Calculated properties

DD-PBE0 on HSE06 geometries run on gallium mononitride, Fe-on-Ga substitution complexed with a Ca-on-Ga substitution, charge 0, spin 2, about Cs symmetry, nucleus: Ga with 4 N at 1.92 to 1.96 Å, 3.25 Å from the atom with the most spin, mean of 2 alike (remark: the isotropic part lacks core polarization) finished: A_iso(⁶⁹Ga) = 16.0 MHz, dipolar hyperfine coupling T(⁶⁹Ga) (A∥ = A_iso + 2T) = 2.33 MHz
DD-PBE0 on HSE06 geometries run on β-gallia, Ta-on-Ga substitution, charge +1, spin 1/2, on the Ga site with 6 O at a mean 2.00 Å, about Cs symmetry, nucleus: Ga with 4 O at 1.83 to 1.85 Å, 3.34 Å from the atom with the most spin, mean of 2 alike (remark: sensitive to the k-mesh; rough, as it's sensitive to the k-mesh; the isotropic part lacks core polarization) finished: A_iso(⁶⁹Ga) = 57.1 MHz, dipolar hyperfine coupling T(⁶⁹Ga) (A∥ = A_iso + 2T) = 2.07 MHz
PBEsol on HSE06 geometries run on zinc-blende GaAs in F-43m, Zn on Ga's site next to a vacancy of As, charge -1, spin 1/2, about Cs symmetry, nucleus: Ga with 4 As at 2.45 to 2.46 Å, 4.14 Å from the atom with the most spin, mean of 2 alike (remark: this charge is never the stable one; the isotropic part lacks core polarization) finished: A_iso(⁶⁹Ga) = 157 MHz, dipolar hyperfine coupling T(⁶⁹Ga) (A∥ = A_iso + 2T) = 5.23 MHz